At the DFT-r2SCAN level, the (010) facet of orthorhombic YCrB<sub>4</sub> (Pbam) shows a surface energy of 3.00 J/m². At the DFT-r2SCAN level, the (10-2) facet of monoclinic Gd<sub>2</sub>Cu<sub>2</sub>As<sub>3</sub>O (P2<sub>1</sub>/m) shows a surface energy of 1.00 J/m². At the DFT-r2SCAN level, the (103) facet of tetragonal Mg<sub>2</sub>SnSiP<sub>4</sub> (I-4) shows a surface energy of 0.94 J/m². According to r2SCAN+U, the (221) facet of orthorhombic NaNiB<sub>3</sub>O<sub>7</sub> (Cmme) (no spin) has a surface energy of 1.14 J/m². According to DFT-r2SCAN, the (150) facet of orthorhombic Ti<sub>3</sub>GeC (Cmcm) has a surface energy of 2.14 J/m². At the DFT-r2SCAN level, the (111) facet of cubic Fe<sub>13</sub>Pt<sub>3</sub> (Pm-3m) shows a surface energy of 2.42 J/m². According to r2SCAN+rVV10, the (112) surface of La2In3Bi3 (Pmmm) has a surface energy of 0.67 J/m². At the DFT-r2SCAN level, the (021) facet of orthorhombic Sc<sub>3</sub>BO<sub>6</sub> (Cmc2<sub>1</sub>) shows a surface energy of 1.07 J/m².